[r2SCAN+rVV10 with HSE06 band edges] TiSe₂(0001) (P-3m1)/NaO(10-10) (P-62m) stack, coincidence cell 2 (remark: this method failed a lab check: a barrier's change between two metals on one substrate): electron barrier height = 2.80 eV, hole barrier height = 1.17 eV
[r2SCAN+rVV10] Ni(001) on LaAlO3(10−14) (rhombohedral perovskite structure) (remark: this method failed a lab check: a work of adhesion's change between two substrates): work of separation = 1.61 J/m^2, work of adhesion (capped at twice the metal surface energy) = 1.61 J/m^2, contact angle = 117 °
[r2SCAN+rVV10 with HSE06 band edges] vertical MoS₂/ZrS₂ heterostructure of monolayers (remark: this method failed a lab check: barrier for holes): barrier height for holes going from ZrS₂ to MoS₂ = -0.745 eV
[r2SCAN+rVV10] Pt(111) (Fm-3m) grown on DyH₂(111) (Fm-3m): work of separation = 3.86 J/m^2, shortest interfacial contact distance = 2.67 Å, CPD = 2.92 eV
[r2SCAN+rVV10 with HSE06 band edges] TaP(101) (I4₁md)/SnF₃(100) (Fm-3m) stack (remark: this method failed a lab check: a barrier's change between two metals on one substrate): electron barrier height = 1.31 eV, hole barrier height = 2.66 eV
[r2SCAN+rVV10] AgInSe₂(101) (I-42d) grown on K₂O(110) (Fm-3m): work of separation = 1.00 J/m^2, shortest interfacial contact distance = 1.86 Å, interface dipole potential = 2.91 eV
[r2SCAN+rVV10] P63mc ZnO(11-20) on Pnma LaInO3(110): work of separation = 1.68 J/m^2, shortest interfacial contact distance = 1.91 Å, interface dipole potential = 0.622 eV
[dielectric-dependent PBE0] amorphous Zr₀.₆Al₀.₄O₁.₈/GaN insulator-semiconductor interface (remark: a learned potential made the glass): computed band gap of the dielectric = 6.08 eV
[r2SCAN+rVV10 with HSE06 band edges] P₂O₅(100) (Pnma)/Rb₂Te(110) (Fm-3m) stack: barrier height for holes going from P₂O₅ to Rb₂Te = -6.36 eV, barrier height for electrons going from Rb₂Te to P₂O₅ = -1.27 eV
[r2SCAN+rVV10 with HSE06 band edges] Cmcm NiB(111) on Ia-3 La2O3(110) (remark: this method failed a lab check: a barrier's change between two metals on one substrate): electron barrier height = 1.66 eV, hole barrier height = 3.25 eV
[r2SCAN+rVV10] Ir₄Si₅(001) (P2₁/m) grown on NbSe₂(0001) (P6₃/mmc): work of separation = 1.89 J/m^2, shortest interfacial contact distance = 2.28 Å, CPD = -1.30 eV
[r2SCAN+rVV10] Sb(0001) (R-3m) grown on Co(111) (Fm-3m): work of separation = 1.66 J/m^2, shortest interfacial contact distance = 2.63 Å, CPD = -1.02 eV